Calculated properties

An O atom (bonded to 2 In and 2 Ga; 3.58 Å from the defect) at an O vacancy holding two H (charge +2; as one H on metal and a hydroxyl; the missing O was bonded to 4 In; nearest metals In at 2.1 Å, In at 2.2 Å, In at 2.5 Å, In at 2.6 Å and Ga at 3.6 Å) in In-Ga-O in the amorphous phase (In:Ga at. ratio 2:1) was studied in HSE06 on r2SCAN geometries (remark: such values missed their lab check; a learned potential made the glass), where its ¹⁷O quadrupolar coupling constant C_Q equals -3.19 MHz. An O atom (bonded to 3 In and 1 Zn; 4.00 Å from the defect) at an O vacancy holding two H (charge 0; as two H on metals; the missing O was bonded to 3 In and 1 Ga; nearest metals Ga at 1.8 Å, In at 2.3 Å, In at 2.4 Å, In at 2.5 Å and In at 3.6 Å) in a-In–Ga–Zn–O with cation ratio In:Ga:Zn = 10:1:1 was studied in HSE06 on r2SCAN geometries (remark: such values missed their lab check; a learned potential made the glass; includes a lasting rearrangement of the glass; the sign means little, as η is near 1), where its ¹⁷O quadrupolar coupling constant C_Q equals 1.89 MHz.